triclinic TlInF$_6$ [P1]
functional: DFT (r2SCAN)
density ρ: 7.16 g/cm^3
decomposition energy (negative if stable): 28 meV per atom
crystal binding energy relative to isolated atoms: 3.60 eV/atom

tetragonal SnGe$_2$Si [I-42d]
functional: DFT (r2SCAN)
density ρ: 4.92 g/cm^3
decomposition energy (negative if stable): 38 meV per atom
crystal binding energy relative to isolated atoms: 3.88 eV/atom

tetragonal Sr$_2$Rh [I4/m]
functional: DFT (r2SCAN)
density ρ: 4.85 g/cm^3
decomposition energy (negative if stable): 55 meV per atom
crystal binding energy relative to isolated atoms: 3.16 eV/atom
DOS at the Fermi level: 0.65 per eV per atom

(H3O)2TeCl6 [R-3]
functional: DFT (r2SCAN)
density ρ: 2.32 g/cm^3
decomposition energy (negative if stable): 10 meV per atom
crystal binding energy relative to isolated atoms: 2.84 eV/atom

rhombohedral Sc$_2$PbC [R-3m]
functional: DFT-PBEsol
density ρ: 7.00 g/cm^3
decomposition energy (negative if stable): 7 meV per atom
DOS at the Fermi level: 0.48 per eV per atom

tetragonal SbNF$_{10}$ [P4/n]
functional: r²SCAN+rVV10
density ρ: 3.42 g/cm^3
crystal binding energy relative to isolated atoms: 2.94 eV/atom

tetragonal SrNi$_3$Sb$_2$As [P4$_2$/mmc]
functional: DFT (r2SCAN)
density ρ: 6.32 g/cm^3
decomposition energy (negative if stable): 169 meV per atom
crystal binding energy relative to isolated atoms: 3.78 eV/atom
DOS at the Fermi level: 0.54 per eV per atom

orthorhombic Cu$_2$Be$_{13}$Te$_{14}$ [P222$_1$]
functional: r²SCAN+rVV10
density ρ: 5.29 g/cm^3
decomposition energy (negative if stable): 28 meV per atom
crystal binding energy relative to isolated atoms: 3.63 eV/atom

Ni3Ga2Ge [P6/mmm]
functional: DFT (r2SCAN)
density ρ: 7.75 g/cm^3
decomposition energy (negative if stable): 40 meV per atom
crystal binding energy relative to isolated atoms: 4.24 eV/atom
DOS at the Fermi level: 0.53 per eV per atom

monoclinic Fe$_2$PtO$_5$ [C2/c]
functional: r²SCAN+U
density ρ: 7.48 g/cm^3
decomposition energy (negative if stable): 8 meV per atom

Si(SeO3)2 [P-3]
functional: DFT (r2SCAN)
density ρ: 3.91 g/cm^3
decomposition energy (negative if stable): 125 meV per atom
crystal binding energy relative to isolated atoms: 4.33 eV/atom

tetragonal LiBe$_2$AlS$_4$ [I-42m]
functional: DFT (r2SCAN)
density ρ: 2.24 g/cm^3
crystal binding energy relative to isolated atoms: 4.37 eV/atom